Calculated properties

Formula	Space group	Case	Theory	Remark	Result
cyclo[CH$_2$CH$_2$CH$_2$CH$_2$CH$_2$CH$_2$](ads) on RuAl(100), Al-terminated	-	-	rev-vdW-DF2	this method missed its lab check on binding energies	ΔG of adsorption at 200 °C and a pressure of 10 Pa, harmonic adsorbate model 0.65 eV; ΔG of adsorption at 300 °C and a pressure of 10 Pa, harmonic adsorbate model 0.86 eV; ΔG of adsorption at 400 °C and a pressure of 10 Pa, harmonic adsorbate model 1.07 eV
In$_2$O$_3$ (amorphous)	-	In atom (bonded to 6 O; 2.81 Å from the defect) at an O vacancy (charge +2; the missing O was bonded to 4 In; nearest metals In at 1.9 Å, In at 2.3 Å, In at 2.6 Å, In at 2.8 Å and In at 3.0 Å)	HSE06 on r2SCAN geometries	such values missed their lab check, which had only other elements; a learned potential made the glass	QCC C_Q for In-115 -204 MHz
gas-phase reaction GeH4 → GeH3 + H	-	-	a collision-limit estimate on PBE0-D3(BJ)	not checked against measurements	upper limit of log10 k∞ (k∞ in s⁻¹) at 200 °C -20.4; upper limit of log10 k∞ (k∞ in s⁻¹) at 300 °C -13.8; upper limit of log10 k∞ (k∞ in s⁻¹) at 400 °C -9.2
famatinite Cu$_3$SbS$_4$	-	r²SCAN geometry	r²SCAN	it has a gap, or nearly one, in some functional, so may be no metal	ballistic conductance per unit area across the (001) plane 0.0531 ×10¹⁵ S/m²; ballistic conductance per unit area across the (100) plane 0.0608 ×10¹⁵ S/m²; ballistic conductance per unit area across the (110) plane 0.0618 ×10¹⁵ S/m²; ballistic conductance per unit area across the (101) plane 0.0597 ×10¹⁵ S/m²; ballistic conductance per unit area across the (111) plane 0.0605 ×10¹⁵ S/m²
N on O's site with added F near the interface of amorphous Al2O3 on amorphous InGaZnO4	-	2.5 Å into the amorphous InGaZnO4 from interface 1	TASK	one site in one model; a metastable level in HSE06; the glass itself may hold the carrier; includes a wider rearrangement of the stack; an unsure charge correction; the same calculation in HSE06 missed its lab check	defect level (0/-1) above E$_V$ of a-InGaZnO$_4$ 0.65 eV; defect level (-1/-2) above E$_V$ of a-InGaZnO$_4$ 0.68 eV
Al$_2$O$_3$/GaN(0001) interface	-	O atom (bonded to 3 Al at 1.76 to 1.87 Å; 1.9 Å from the defect's centre; 3.9 Å into the amorphous Al2O3 from the interface at the Ga face (0001) of GaN) at an O vacancy (charge 0; 2.7 Å into the amorphous Al2O3 from the interface at the Ga face (0001) of GaN) in a stack	HSE06 ΔSCF	atoms' shifts narrowly missed their lab check; one small model of the interface; the glass has partly ordered	O 1s CLS vs. mean BE inside defect-free a-Al$_2$O$_3$ 0.08 eV
TiCl$_4$ on an aminated monoclinic HfO$_2$(001) slab with 3.8 bridging NH$_2$ and 3.8 bridging OH per nm²	-	coverage 0.95 × 10¹⁴ cm⁻², molecular state	rev-vdW-DF2//r2SCAN+rVV10	not checked against measurements; the surface is metastable, as it has a lower form	adsorption energy, negative when adsorption is favourable -1.51 eV
wurtzite GaN co-doped with Be (16.7% of cation sites) and Zr (16.7% of cation sites)	-	zero external stress, random alloy modelled by one Ga$_{32}$Be$_8$Zr$_8$N$_{48}$ SQS, no domain walls	r²SCAN	the same calculation in r2SCAN+rVV10 missed its lab check	piezoelectric charge coefficient (d33) 9.9 pm/V; piezoelectric charge coefficient (d31) -3.8 pm/V; piezoelectric charge coefficient (d15) -1.9 pm/V; clamped-film piezoelectric coefficient d33,f along c 6.66 pm/V
Ga$_2$O$_3$ in its bulk form	C2/m	etch reaction 1/2 Ga2O3(s) + 3 HCl(g) + PMe3(g) → GaCl3(PMe3)(g) + 1.5 H2O(g)	rev-vdW-DF2//r2SCAN+rVV10	only r2SCAN+rVV10 has a lab check's verdict	ΔE$_{rxn}$ per atom removed (overall reaction) -1.68 eV
amorphous 5:1:6 indium-gallium-zinc oxide	-	O atom (of a hydroxyl; neighbours Zn at 2.01 Å (which has 4 O), In at 2.17 Å (5 O), Zn at 2.32 Å (5 O); H at 0.990 Å; 0.99 Å from the defect) at interstitial H (charge +1; as a hydroxyl; nearest metals Zn at 2.4 Å, Zn at 2.4 Å, In at 2.5 Å, Zn at 2.8 Å and In at 2.9 Å)	LAK with a full core hole on r2SCAN geometries	such values missed their lab check; a learned potential made the glass	O K-edge NEXAFS onset shift referenced to the same atom without the defect 1.98 eV; O K-edge XAS spectral centroid relative to that of the same atom in the absence of the defect 1.61 eV
free-standing TiO$_2$(110) thin film (rutile, P42/mnm, 4 cation layers)	-	2×1 slab, coverage of 1 H$_2$O per 38 Å² on each face	one-shot HSE06 on r2SCAN+rVV10 orbitals and geometries	not checked against measurements; these methods wrongly put other TiO2 phases below rutile	energy above the bulk rutile polymorph (P42/mnm) plus free H$_2$O at 0 K 54.5 meV per cation
amorphous indium zinc oxide with an atomic In:Zn ratio of 1:1	-	O atom (bonded to 1 In and 3 Zn; 2.77 Å from the defect) at interstitial H (charge -1; as H on metal; nearest metals Zn at 1.7 Å, Zn at 1.8 Å, In at 2.8 Å, Zn at 2.9 Å and Zn at 3.1 Å)	HSE06 on r2SCAN geometries	such values missed their lab check; a learned potential made the glass; usually not the lowest form at this charge	C_Q(¹⁷O) -2.45 MHz
H-covered Si(001)-2×1, strained by −3.0% in its plane	-	reaction Si3H8(g) + H* → SiH3* + Si2H6(g) (exchange with a surface group; the molecule's Si atom gives one of its own H atoms to the leaving group, and takes the surface's) at a surface Si atom, 2.22 nm² cell	transition-state theory on ωB97M-V//r2SCAN+rVV10	not checked against measurements; a higher saddle may lie on the way; a lower path may exist	base-10 logarithm of the per-site rate (s⁻¹, per free site) of barrier crossing from the gas at 1 Torr and 400 °C -9.8; base-10 logarithm of the per-site rate (s⁻¹, per free site) of barrier crossing from the gas at 1 Torr and 600 °C -7.1; base-10 logarithm of the per-site rate (s⁻¹, per free site) of barrier crossing from the gas at 1 Torr and 800 °C -5.4; base-10 logarithm of the per-site rate (s⁻¹, per free site) of barrier crossing from the gas at 1 Torr and 1000 °C -4.2; log10 of the rate coefficient in s⁻¹ for crossing the barrier out of the adsorbed state at 400 °C -1.7; log10 of the rate coefficient in s⁻¹ for crossing the barrier out of the adsorbed state at 600 °C 1.7
the aqueous reaction Si(CH3)3(OSiH3) + H2O → Si(OH)(CH3)3 + SiH3(OH)	-	undissociated molecules at 1 mol/L in pure water, no explicit solvent	PBE0-D3(BJ)/SMD//B3LYP-D4	checked against only a few measurements	reaction free energy at 25 °C 8.8 kJ/mol
zinc-blende Si$_{0.5}$Ge$_{0.5}$	-	native Ge interstitial, an ordered alloy, charge 0, atom: Ge with 3 Ge at 2.43 to 2.63 Å and 4 Si at 2.49 to 2.92 Å, part of the defect	PBEsol ΔSCF on r2SCAN geometries	such values missed their lab check; metastable, as the same atoms form a lower defect; one k-point can split like atoms by about 0.3 eV	binding-energy shift of the Ge 2p photoemission peak from its position in the defect-free material -0.05 eV
SiF$_3$N(CH$_3$)$_2$_ads → SiF$_2$N(CH$_3$)$_2$_ads + F_ads on silicon-terminated NbSi$_2$(10-12)	-	-	RPBE//rev-vdW-DF2	the saddle has no imaginary mode on a rigid slab; the surface itself rearranges; DFT didn't follow the whole path; the reactant is unbound in this method, so this means little	forward activation barrier from the adsorbed reactant 0.88 eV